Relaxed structures from a DFT study of amorphous W30Si45C25; melt-quenched

They can include metastable forms, forms that only their symmetry keeps from distorting, and reference structures, such as a clean host or a free molecule. Many lattices were held, and may come from another functional. Learned potentials proposed many of the starting structures, and made any amorphous part.

A cell of the glass (35 C, 63 Si and 42 W atoms), relaxed in PBEsol with its volume free:
140
Lattice="12.2393 0 0 0 12.2393 0 0 0 12.2393" pbc="T T T"
Si 8.883 11.268 0.018
Si 1.43 3.534 0.126
Si 10.989 3.692 0.067
W 10.164 6.451 0.238
Si 6.236 2.812 0.342
W 10.557 9.222 0.256
W 3.81 2.768 0.638
C 2.597 8.053 0.557
W 2.476 10.288 0.728
C 1.14 11.994 0.717
W 7.791 7.63 0.78
Si 8.493 4.614 1.087
W 6.063 5.297 1.1
W 0.278 5.445 1.117
C 11.65 7.489 1.211
W 7.877 1.159 1.366
Si 2.521 0.746 1.493
Si 11.982 0.831 1.508
W 5.212 10.15 1.703
Si 0.017 10.499 1.684
W 5.083 0.752 1.83
C 9.904 1.499 1.968
C 9.126 6.231 2.01
Si 3.685 7.885 2.13
W 1.1 8.149 2.215
C 3.576 11.473 2.198
Si 2.311 3.893 2.318
W 10.025 11.61 2.308
C 4.979 6.58 2.359
Si 7.478 11.176 2.434
C 6.401 6.982 2.527
Si 9.125 9.188 2.48
Si 9.094 3.083 2.802
W 6.524 3.19 2.84
Si 11.414 4.171 2.955
Si 7.668 5.723 3.084
W 10.999 6.677 3.119
C 6.606 1.016 3.179
Si 1.313 2.022 3.246
Si 1.795 6.014 3.213
Si 6.847 8.592 3.414
Si 4.173 2.493 3.599
W 4.263 4.988 3.552
W 3.044 9.854 3.585
W 11.117 1.85 3.73
C 5.302 9.584 3.768
C 9.84 8.14 3.945
W 3.075 0.348 4.088
W 11.473 9.499 4.065
C 1.262 8.973 4.152
W 5.781 11.569 4.285
W 8.183 0.895 4.424
C 5.389 3.498 4.662
Si 10.436 11.897 4.774
W 7.401 4.316 5.048
Si 9.012 6.519 5.107
W 0.701 7.199 5.125
Si 9.599 3.133 5.289
Si 11.11 5.386 5.308
C 4.094 6.061 5.276
Si 3.155 7.684 5.294
W 8.652 9.029 5.394
C 3.211 10.882 5.399
C 11.963 0.663 5.497
Si 2.378 5.168 5.513
Si 4.649 9.514 5.549
C 7.347 11.586 5.603
Si 1.376 1.715 5.682
C 7.93 2.414 5.868
C 10.43 10.272 5.86
Si 4.397 1.073 6.043
C 11.856 10.045 6.049
W 1.261 11.427 6.02
C 7.128 8.514 6.544
Si 5.585 3.174 6.554
C 6.423 4.89 6.873
W 9.009 11.473 6.886
W 6.805 0.996 7.031
Si 4.861 5.972 6.969
C 3.816 2.524 7.124
W 11.264 3.398 7.085
W 6.316 10.522 7.103
Si 11.06 0.67 7.194
Si 0.337 5.65 7.239
Si 10.191 7.439 7.156
Si 1.806 7.615 7.333
Si 3.45 10.734 7.296
W 1.959 3.551 7.434
Si 8.987 2.171 7.599
C 6.329 8.247 7.608
C 4.866 12.121 7.564
Si 0.134 9.311 7.702
W 4.245 8.432 7.81
C 3.566 5.019 7.925
W 2.933 0.757 8.248
C 9.423 3.947 8.151
Si 7.809 5.059 8.159
C 8.748 6.711 8.227
W 8.356 8.862 8.335
Si 0.622 11.636 8.492
Si 0.416 1.835 8.619
C 10.73 8.783 8.555
Si 4.15 3.472 8.804
Si 10.114 10.629 8.916
W 10.549 5.545 8.996
C 2.938 9.667 9.032
Si 8.075 0.06 9.175
Si 6.366 2.318 9.196
W 2.318 6.074 9.259
C 2.632 11.03 9.281
Si 0.413 4.251 9.366
Si 6.09 9.539 9.474
W 5.641 12.175 9.544
Si 1.67 8.44 9.686
W 10.49 2.833 9.786
Si 4.495 7.307 10.015
C 9.165 1.273 10.087
W 2.215 2.775 10.198
W 8.291 6.688 10.287
Si 10.73 7.934 10.268
C 6.101 6.499 10.381
W 6.688 4.411 10.581
Si 0.083 6.166 10.774
W 1.537 12.004 10.797
Si 3.999 1.214 10.876
Si 9.189 4.561 10.932
Si 8.603 9.175 10.909
Si 3.835 10.96 10.861
Si 11.145 11.338 10.919
Si 3.478 4.774 11.087
Si 0.132 1.789 11.191
Si 8.072 2.328 11.158
Si 0.537 9.659 11.371
C 6.602 6.549 11.683
C 5.022 4.217 11.869
Si 6.525 9.593 11.911
Si 2.104 6.483 11.962
Si 4.186 8.702 11.961
Si 6.352 12.006 12.025
W 10.171 1.164 12.089

A cell of the glass (35 C, 63 Si and 42 W atoms), relaxed in PBEsol with its volume free:
140
Lattice="12.2033 0 0 0 12.2033 0 0 0 12.2033" pbc="T T T"
Si 8.573 9.103 0.023
Si 4.473 0.908 0.272
C 2.724 4.469 0.349
C 11.052 3.89 0.367
Si 4.642 4.42 0.395
C 10.918 5.339 0.357
C 9.127 7.336 0.351
C 3.436 7.415 0.371
Si 4.318 10.344 0.833
W 1.898 0.319 0.891
Si 7.157 1.893 0.94
Si 0.042 2.205 0.959
W 9.813 2.344 1.015
Si 11.868 8.778 0.961
W 2.205 9.045 0.994
W 7.536 6.388 1.141
Si 10.235 12.035 1.342
Si 2.146 3.013 1.409
W 2.549 6.07 1.677
Si 8.134 10.705 1.746
C 3.732 11.971 1.725
W 5.924 12.053 1.944
W 10.618 6.796 1.98
W 4.802 7.91 2.027
Si 5.624 3.771 2.341
W 8.089 3.906 2.393
W 0.139 10.913 2.413
C 8.91 5.781 2.582
C 0.595 6.186 2.585
C 6.685 7.525 2.712
C 11.827 5.226 2.848
C 1.001 0.591 2.874
Si 8.077 0.93 2.937
C 1.873 9.987 2.911
C 9.904 2.987 3.138
Si 10.518 9.082 3.081
Si 6.315 9.7 3.122
C 4.02 6.216 3.161
W 11.187 1.265 3.291
Si 5.064 1.704 3.313
W 0.748 8.172 3.396
C 8.303 9.584 3.359
Si 2.846 2.603 3.524
Si 3.548 9.533 3.453
W 2.939 0.067 3.649
Si 12.17 3.551 3.589
W 8.406 7.435 3.81
W 9.619 11.251 3.825
W 6.006 5.77 3.893
W 9.989 4.931 4.135
Si 2.225 6.014 4.112
C 7.666 4.364 4.404
Si 5.893 11.743 4.531
Si 4.289 4.028 4.685
Si 10.947 7.215 4.674
Si 4.111 7.532 4.688
Si 1.082 1.467 4.821
W 8.589 2.53 4.833
Si 11.906 11.506 4.941
Si 6.16 2.11 5.352
W 1.765 3.931 5.398
C 11.779 4.24 5.353
W 7.575 9.94 5.378
Si 1.646 9.37 5.538
Si 6.698 7.575 5.709
W 4.157 10.165 5.73
Si 10.465 1.105 5.846
Si 10.24 9.924 5.805
Si 7.959 0.197 5.883
Si 4.07 0.62 5.985
W 8.093 5.425 6.128
Si 9.13 7.828 6.329
Si 5.465 5.273 6.365
W 2.108 6.834 6.388
W 1.7 11.747 6.362
W 10.368 3.641 6.788
Si 0.074 5.429 6.807
W 11.873 8.127 6.756
C 3.044 8.722 6.77
C 2.24 2.768 6.933
W 4.357 3.03 7.01
W 4.729 7.559 7.157
C 0.807 9.997 7.293
Si 8.178 2.526 7.39
C 3.68 5.781 7.427
Si 6.069 9.777 7.423
C 7.709 0.676 7.703
Si 10.07 6.087 7.654
Si 8.726 9.963 7.74
W 11.301 11.238 7.661
C 0.651 0.541 7.914
C 4.536 1.073 7.889
Si 3.706 11.414 8.007
Si 11.341 1.63 8.119
Si 6.502 3.944 8.109
W 2.158 4.562 8.102
Si 6.904 6.465 8.237
Si 2.192 8.88 8.414
W 2.448 1.527 8.472
Si 6.105 0.371 8.621
C 5.308 10.788 8.841
Si 9.043 0.328 9.024
Si 11.472 8.684 9.035
W 1.414 11.157 9.219
Si 10.129 3.475 9.305
Si 3.558 6.553 9.304
W 1.048 6.896 9.444
Si 4.368 4.049 9.496
W 5.17 8.652 9.533
C 9.473 6.84 9.559
Si 11.236 5.464 9.733
C 11.549 10.452 9.686
C 0.899 4.745 9.786
C 8.027 6.73 9.751
C 9.963 8.145 9.848
C 11.391 2.187 9.91
Si 7.586 8.578 9.941
Si 0.947 2.832 10.044
W 9.49 10.263 10.117
C 6.478 0.825 10.389
C 8.764 4.068 10.409
W 6.938 4.94 10.358
Si 3.172 0.226 10.603
Si 3.287 9.816 10.735
Si 0.977 9.089 10.832
W 8.174 2.113 10.878
Si 5.714 2.561 10.93
W 5.437 11.215 10.965
Si 10.617 1.001 11.159
C 1.411 11.949 11.197
W 3.269 2.717 11.367
Si 4.838 7.052 11.416
Si 7.818 11.833 11.409
W 10.939 7.136 11.477
W 0.742 4.724 11.806
Si 1.564 7.083 11.835
W 11.959 11.006 11.836
C 5.904 5.661 12.026
Si 6.155 9.023 11.983
Si 9.077 4.551 12.19

A cell of the glass (35 C, 63 Si and 42 W atoms), relaxed in PBEsol with its volume free:
140
Lattice="12.2266 0 0 0 12.2266 0 0 0 12.2266" pbc="T T T"
Si 4.745 6.188 -0.001
Si 10.192 7.497 0.109
Si 7.043 3.145 0.165
Si 1.887 2.799 0.311
Si 9.062 4.754 0.25
Si 2.791 10.191 0.507
W 0.374 8.346 0.569
C 1.073 6.32 0.661
W 2.904 7.722 0.824
W 8.362 9.09 1.237
Si 6.831 11.192 1.182
W 6.687 5.423 1.391
Si 10.202 12.183 1.356
Si 5.48 1.294 1.657
W 7.908 1.324 1.677
W 10.559 3.17 1.725
C 7.2 7.471 1.676
Si 0.731 0.278 1.883
W 1.958 4.771 1.891
W 11.626 5.871 1.921
Si 11.004 9.694 1.896
C 3.109 11.345 1.924
W 3.012 1.336 2.015
C 0.172 3.896 1.981
C 9.716 5.015 2.03
C 4.369 8.731 2.099
Si 4.82 10.604 2.249
C 7.414 3.424 2.309
C 11.312 1.185 2.397
Si 4.378 5.212 2.381
W 8.984 6.786 2.724
Si 5.605 7.531 2.783
C 8.956 12.104 2.758
C 4.558 2.354 2.917
C 8.651 3.017 2.87
Si 1.055 8.045 2.95
C 3.094 8.577 2.853
C 9.652 8.964 3.014
C 0.856 6.217 3.31
Si 2.398 10.33 3.322
W 0.542 2.414 3.398
Si 8.496 10.441 3.497
Si 12.215 10.931 3.532
W 5.947 3.546 3.79
W 9.812 1.654 3.858
C 5.123 11.134 3.993
W 3.156 3.345 4.086
Si 6.976 5.813 4.126
Si 2.355 0.775 4.456
Si 1.982 5.454 4.539
Si 10.678 8.481 4.54
W 4.956 0.974 4.573
Si 9.32 5.186 4.704
Si 2.979 7.852 4.667
Si 7.801 8.037 4.684
W 11.599 6.115 4.878
Si 6.447 10.165 4.857
Si 7.48 1.049 4.958
Si 4.609 5.266 5.013
Si 11.136 3.516 5.103
Si 9.976 11.569 5.082
W 0.793 9.248 5.217
W 5.454 7.66 5.383
C 6.401 2.554 5.508
W 3.66 10.502 5.479
W 0.255 0.063 5.701
C 9.179 8.518 5.84
Si 7.635 3.956 6.015
C 1.727 10.79 6.175
Si 3.565 2.231 6.321
W 1.084 3.251 6.255
Si 10.178 1.317 6.445
Si 9.956 6.963 6.476
C 4.02 8.854 6.581
Si 1.163 5.994 6.717
C 1.808 1.389 6.794
W 10.688 10.012 6.925
C 9.289 11.809 6.975
Si 7.407 11.854 7.055
Si 4.746 11.984 7.076
C 2.358 4.743 7.297
Si 3.956 5.622 7.306
W 5.974 9.805 7.282
W 6.029 1.76 7.408
Si 6.473 6.765 7.377
Si 8.317 9.15 7.364
C 7.065 4.926 7.533
Si 9.407 3.21 7.587
W 12.176 7.874 7.578
Si 2.081 9.292 7.557
C 11.803 11.542 7.637
W 11.152 5.051 7.689
W 2.287 11.868 7.826
W 0.071 1.275 8.21
Si 5.409 4.025 8.224
Si 8.604 5.877 8.203
C 0.294 3.453 8.259
W 4.291 7.864 8.401
Si 8.03 1.222 9.036
Si 3.98 1.353 8.978
Si 1.972 4.113 8.979
C 11.382 6.528 9.008
Si 4.088 10.311 9.025
W 10.013 11.833 9.031
Si 1.981 7.087 9.28
Si 9.854 9.128 9.271
W 0.227 10.535 9.303
C 10.547 1.553 9.435
W 7.654 3.617 9.439
W 7.38 7.868 9.376
Si 6.771 10.485 9.464
C 1.229 0.318 9.588
C 3.368 3.038 9.674
Si 5.278 6.224 9.793
W 11.356 3.295 9.968
Si 6.053 1.561 10.318
C 1.807 5.435 10.276
W 9.853 5.784 10.324
W 11.799 8.047 10.275
C 9.406 3.819 10.587
W 2.724 11.581 10.601
Si 1.932 9.011 10.742
W 11.837 0.637 10.936
W 5.23 4.04 10.871
Si 7.377 5.744 10.932
Si 8.219 9.477 11.042
C 3.285 3.012 11.132
Si 4.613 8.423 11.064
Si 0.203 5.815 11.232
W 7.713 11.962 11.174
C 9.798 12.22 11.216
Si 5.146 11.01 11.327
C 0.368 2.561 11.516
W 9.341 2.087 11.62
Si 2.862 4.88 11.738
W 10.464 10.316 11.66
Si 3.736 1.291 11.836
Si 6.766 7.83 11.981
C 11.32 2.477 12.142
Si 0.621 10.918 12.182
